With r2SCAN ΔSCF on r2SCAN+rVV10 geometries, we obtain for a surface Ni atom (bonded to 6 Al and 4 Ni, and to Cl of the adsorbate; 0.2 Å below the adsorbate-free surface's top heavy atom; one of 2 alike) beside reacted SOCl2 (split into OS (on Al and Ni) and 2 × Cl (on Al and Ni)) on clean NiAl(110) slab (adsorbate coverage of 1.08 per nm²) (remark: its lab check passed, but had no case like this; other products may be lower) a Ni 2p3/2 BE (vs. EF, one-point calibration to experiment) of 852.51 eV, a ΔBE(Ni 2p3/2) vs. the substrate peak of -0.36 eV, an initial-state contribution to the Ni 2p3/2 core-level shift relative to the substrate peak of -0.40 eV and a ΔBE_final(Ni 2p3/2) vs. substrate peak of 0.04 eV.
With PBEsol ΔSCF on r2SCAN+rVV10 geometries, we obtain for a Ni atom (bonded to 8 C) of intact adsorbed NiCp2 on pristine (010) facet of Pnma NiSi (smallest lattice constant b) (adsorbate coverage of 0.89 per nm²) (remark: its lab check passed, but had no case like this; the thin slab distorts; the surface is metastable, as it has a lower form; partly dissociated, with a bond stretched by over 18%; its calibration, in a metal, may not carry over; a charge-transfer final state, so the main line may lie higher; less sure for a transition metal in a compound) a Ni 2p3/2 BE (vs. EF, one-point calibration to experiment) of 853.21 eV.